[r2SCAN meta-GGA] rhombohedral CaGa3(BO3)4 in R32, #155: resistivity times mean free path along worst axis = 360 ×10⁻¹⁶ Ω m², spin polarisation of current = -100 %
[r2SCAN+rVV10] monoclinic K2Mg3S4 in P2/c, #13: electron mass (along b) = 0.30 m_e, electron mass (along c) = 0.32 m_e, electron mass (normal to the bc plane) = 0.35 m_e
[r2SCAN meta-GGA] tetragonal HfNi2Si3 in I4/mmm, #139: absorption of a small sphere in water (400 to 700 nm) = 11 μm²/μm³, absorption of a small sphere in water (700 to 1350 nm) = 5.5 μm²/μm³
[r2SCAN meta-GGA] monoclinic LiPdF4 in P21/c, #14: mean spins with what they induce (Pd) = 1 μB
[r2SCAN meta-GGA] orthorhombic CaLaRh2As2 in Imm2, #44: quadrupole coupling size (La) = 12.5 MHz, highest NQR line (La) = 2.68 MHz
[r2SCAN meta-GGA] tetragonal NiIn6 in P4/mmm, #123: plasma frequency = 7.35 eV, rms Fermi velocity = 10.1 ×10⁵ m/s, resistivity times mean free path = 9.74 ×10⁻¹⁶ Ω m², lowest plasma frequency = 6.98 eV, highest plasma frequency = 7.53 eV, resistivity times mean free path along best axis = 9.41 ×10⁻¹⁶ Ω m²
[r2SCAN meta-GGA] Ru2OF5 in P3121: electron effective mass = 11.00 m_e
[r2SCAN+rVV10] tetragonal InAlSe2 in I4/mcm, #140: resistivity times mean free path along worst axis = 233 ×10⁻¹⁶ Ω m²